r2SCAN+rVV10 predicts that HfCp(NMe2)3 adsorbed on AlN(0001), with NH2 on three in four of the top Al atoms and NH3 on the rest (molecular adsorbate, areal density 1.00 nm⁻²) (remark: the slab has an unscreened polarization field) has a slab deformation energy of 0.01 eV, an adsorbate preparation energy of 0.09 eV, a ΔE<sub>int</sub> of the deformed adsorbate and slab of -0.85 eV and a non-local dispersion part of the adsorption energy of -0.64 eV. r2SCAN+rVV10 predicts that SiH3Me adsorbed on hydroxylated α-Al2O3(0001), with 15.3 bridging OH per nm² (molecular adsorbate, areal density 0.73 nm⁻²) has a slab deformation energy of 0.01 eV, an adsorbate preparation energy of 0.01 eV, a ΔE<sub>int</sub> of the deformed adsorbate and slab of -0.39 eV and a non-local dispersion part of the adsorption energy of -0.20 eV. r2SCAN+rVV10 gives CF4 adsorbed on hydroxylated wurtzite ZnO(10-10), with 3.0 terminal OH, 3.0 bridging OH and 3.0 H2O per nm² (coverage 0.75 per nm², intact) a slab deformation energy of 0.00 eV, an adsorbate preparation energy of 0.00 eV, a ΔE<sub>int</sub> of the deformed adsorbate and slab of -0.31 eV, a non-local dispersion part of the adsorption energy of -0.19 eV, an adsorption ΔZPE of 0.01 eV and a highest adsorbate harmonic frequency of 1242 cm-1. r2SCAN+rVV10 gives SiCl<sub>4</sub>/fluorinated rutile-SnO<sub>2</sub>(110) (F_t 4.7 nm⁻², F_br 4.7 nm⁻²) (molecular adsorbate, areal density 0.78 nm⁻²) (remark: at best metastable, as a reacted form is lower in r2SCAN+rVV10) a slab deformation energy of 0.01 eV, an adsorbate preparation energy of 0.00 eV, a ΔE<sub>int</sub> of the deformed adsorbate and slab of -0.46 eV, a non-local dispersion part of the adsorption energy of -0.32 eV, an adsorption ΔZPE of 0.01 eV and a highest adsorbate harmonic frequency of 622 cm-1.